DFT results

DFT (r2SCAN) predicts that C migration by the interstitial mechanism in HfO2 (Pca21) (path: the lowest for long-range travel along one line, charge -2) (remark: a rival form or path lies close; not checked against measurements) has an activation volume for migration (positive when the barrier increases with pressure) of 4.6 Å³, a biaxial strain sensitivity of the activation energy for migration, (001) plane, tension positive of -178 meV/% and a strain sensitivity of the diffusion (migration) barrier, ∂E_m/∂ε, uniaxial stress along [100], tension positive of -25 meV/%.
DFT (r2SCAN) gives N hopping between interstitial positions in ZnO (path: the lowest for long-range travel, charge +1) (remark: a rival form or path lies close; not checked against measurements) an activation volume for migration (positive when the barrier increases with pressure) of -3.6 Å³.
hybrid DFT (HSE06) gives F hopping between interstitial positions in 4H-SiC (path: the lowest for long-range travel within one plane, charge -1) (remark: a rival form or path lies close; not checked against measurements) an activation volume for migration (positive when the barrier increases with pressure) of 5.0 Å³, a biaxial strain sensitivity of the activation energy for migration, (001) plane, tension positive of 89 meV/%, a minimum strain derivative of the migration barrier over orientations, uniaxial stress along [100] (tensile strain positive) of 31 meV/% and a largest (most positive) strain coefficient of the migration energy among orientations, under uniaxial tension along [100] of 45 meV/%.
RPBE gives diffusion of the Co_Ni-V_Ni complex in orthorhombic NiSi (Pnma) (path: the lowest for long-range travel along one line) (remark: a rival form or path lies close; not checked against measurements) an activation volume for migration (positive when the barrier increases with pressure) of 2.2 Å³, a biaxial strain sensitivity of the activation energy for migration, (001) plane, tension positive of -102 meV/% and a strain sensitivity of the diffusion (migration) barrier, ∂E_m/∂ε, uniaxial stress along [100], tension positive of -38 meV/%.
DFT (PBEsol) predicts that diffusion of the Mg_Al-V_Al complex in AlN (path: the lowest for long-range travel within one plane, charge -4) (remark: the pair may not be bound; a rival form or path lies close; not checked against measurements) has an activation volume for migration (positive when the barrier increases with pressure) of -2.0 Å³, a biaxial strain sensitivity of the activation energy for migration, (001) plane, tension positive of 83 meV/%, a minimum strain derivative of the migration barrier over orientations, uniaxial stress along [100] (tensile strain positive) of -34 meV/% and a largest (most positive) strain coefficient of the migration energy among orientations, under uniaxial tension along [100] of 122 meV/%.
RPBE predicts that diffusion of the F_N-V_N complex in TiN (path: the lowest for long-range travel) (remark: a rival form or path lies close; not checked against measurements) has an activation volume for migration (positive when the barrier increases with pressure) of 5.5 Å³, a dE_m/dε for in-plane biaxial strain, (001) plane (ε > 0 in tension, min. over orientations) of -174 meV/%, a rate of change of the diffusion barrier with equibiaxial tensile strain in the (001) plane, highest value over orientations of -96 meV/%, a minimum strain derivative of the migration barrier over orientations, uniaxial stress along [100] (tensile strain positive) of -93 meV/% and a largest (most positive) strain coefficient of the migration energy among orientations, under uniaxial tension along [100] of -29 meV/%.
DFT (PBEsol) gives diffusion of the Ti_Rh-V_Rh complex in Rh (path: the lowest for long-range travel) (remark: a rival form or path lies close; this method missed its lab check) an activation volume for migration (positive when the barrier increases with pressure) of 2.4 Å³, a dE_m/dε for in-plane biaxial strain, (111) plane (ε > 0 in tension, min. over orientations) of -101 meV/%, a rate of change of the diffusion barrier with equibiaxial tensile strain in the (111) plane, highest value over orientations of -33 meV/%, a minimum strain derivative of the migration barrier over orientations, uniaxial stress along [100] (tensile strain positive) of -114 meV/% and a largest (most positive) strain coefficient of the migration energy among orientations, under uniaxial tension along [100] of 31 meV/%.
DFT (r2SCAN) gives B migration by the vacancy mechanism in diamond cubic Si (Fd-3m) (path: the lowest for long-range travel, on Si's site, paired with a vacancy of Si, charge 0) (remark: a rival form or path lies close; this method missed its lab check) an activation volume for migration (positive when the barrier increases with pressure) of -9.2 Å³, a dE_m/dε for in-plane biaxial strain, (001) plane (ε > 0 in tension, min. over orientations) of 64 meV/%, a rate of change of the diffusion barrier with equibiaxial tensile strain in the (001) plane, highest value over orientations of 80 meV/%, a minimum strain derivative of the migration barrier over orientations, uniaxial stress along [110] (tensile strain positive) of -73 meV/% and a largest (most positive) strain coefficient of the migration energy among orientations, under uniaxial tension along [110] of 133 meV/%.
DFT (r2SCAN) predicts that Br hopping between interstitial positions in bixbyite In₂O₃ (path: the lowest for long-range travel, charge +1) (remark: a rival form or path lies close; not checked against measurements) has an activation volume for migration (positive when the barrier increases with pressure) of 0.8 Å³, a dE_m/dε for in-plane biaxial strain, (001) plane (ε > 0 in tension, min. over orientations) of -85 meV/%, a rate of change of the diffusion barrier with equibiaxial tensile strain in the (001) plane, highest value over orientations of 100 meV/%, a minimum strain derivative of the migration barrier over orientations, uniaxial stress along [110] (tensile strain positive) of -57 meV/% and a largest (most positive) strain coefficient of the migration energy among orientations, under uniaxial tension along [110] of 65 meV/%.
DFT (r2SCAN) predicts that Cr hopping between interstitial positions in zinc-blende Si₀.₅Ge₀.₅ (an ordered alloy, path: the lowest for long-range travel, charge +1) (remark: a rival form or path lies close; not checked against measurements) has an activation volume for migration (positive when the barrier increases with pressure) of 5.5 Å³, a biaxial strain sensitivity of the activation energy for migration, (001) plane, tension positive of -38 meV/%, a minimum strain derivative of the migration barrier over orientations, uniaxial stress along [110] (tensile strain positive) of -31 meV/% and a largest (most positive) strain coefficient of the migration energy among orientations, under uniaxial tension along [110] of -6 meV/%.
RPBE gives diffusion of the Ga_Ta-V_Ta complex in WC-type TaN (path: the lowest for long-range travel within one plane) (remark: a rival form or path lies close; not checked against measurements) an activation volume for migration (positive when the barrier increases with pressure) of 4.2 Å³, a biaxial strain sensitivity of the activation energy for migration, (001) plane, tension positive of -101 meV/%, a minimum strain derivative of the migration barrier over orientations, uniaxial stress along [100] (tensile strain positive) of -57 meV/% and a largest (most positive) strain coefficient of the migration energy among orientations, under uniaxial tension along [100] of 6 meV/%.
DFT (r2SCAN) gives Pd hopping between interstitial positions in ordered Hf₀.₅Zr₀.₅O₂ (Pc) (an ordered alloy, path: the lowest for long-range travel along one line, charge 0) (remark: a rival form or path lies close; not checked against measurements) an activation volume for migration (positive when the barrier increases with pressure) of 4.2 Å³, a biaxial strain sensitivity of the activation energy for migration, (001) plane, tension positive of -173 meV/% and a strain sensitivity of the diffusion (migration) barrier, ∂E_m/∂ε, uniaxial stress along [100], tension positive of -72 meV/%.
RPBE predicts that diffusion of the In_Ti-V_Ti complex in C54 TiSi₂ (path: the lowest for long-range travel along one line) (remark: a rival form or path lies close; not checked against measurements) has an activation volume for migration (positive when the barrier increases with pressure) of 9.9 Å³, a biaxial strain sensitivity of the activation energy for migration, (001) plane, tension positive of -148 meV/% and a strain sensitivity of the diffusion (migration) barrier, ∂E_m/∂ε, uniaxial stress along [100], tension positive of -62 meV/%.
DFT (r2SCAN) gives diffusion of the Ag_W-V_W complex in W (path: the lowest for long-range travel) (remark: the same calculation in PBEsol missed its lab check) an activation volume for migration (positive when the barrier increases with pressure) of 1.0 Å³, a dE_m/dε for in-plane biaxial strain, (110) plane (ε > 0 in tension, min. over orientations) of -100 meV/%, a rate of change of the diffusion barrier with equibiaxial tensile strain in the (110) plane, highest value over orientations of 54 meV/%, a minimum strain derivative of the migration barrier over orientations, uniaxial stress along [100] (tensile strain positive) of -10 meV/% and a largest (most positive) strain coefficient of the migration energy among orientations, under uniaxial tension along [100] of -8 meV/%.
hybrid DFT (HSE06) gives diffusion of the P_As-V_As complex in GaAs (path: the lowest for long-range travel, charge +1) (remark: a rival form or path lies close; the same calculation in r2SCAN missed its lab check) an activation volume for migration (positive when the barrier increases with pressure) of 9.5 Å³, a dE_m/dε for in-plane biaxial strain, (001) plane (ε > 0 in tension, min. over orientations) of -165 meV/%, a rate of change of the diffusion barrier with equibiaxial tensile strain in the (001) plane, highest value over orientations of 149 meV/%, a minimum strain derivative of the migration barrier over orientations, uniaxial stress along [110] (tensile strain positive) of -98 meV/% and a largest (most positive) strain coefficient of the migration energy among orientations, under uniaxial tension along [110] of 110 meV/%.
DFT (PBEsol) predicts that diffusion of the Zn_Al-V_Al complex in sapphire (Al₂O₃) (path: the lowest for long-range travel along one line, charge -4) (remark: the pair may not be bound; a rival form or path lies close; not checked against measurements) has an activation volume for migration (positive when the barrier increases with pressure) of 4.1 Å³, a biaxial strain sensitivity of the activation energy for migration, (001) plane, tension positive of -140 meV/%, a minimum strain derivative of the migration barrier over orientations, uniaxial stress along [100] (tensile strain positive) of -148 meV/% and a largest (most positive) strain coefficient of the migration energy among orientations, under uniaxial tension along [100] of 39 meV/%.